Computed values

compound  symmetry  functional  maximum site-projected spin moment [μ_B]
ScVF6  Fm-3m  HSE06  1.884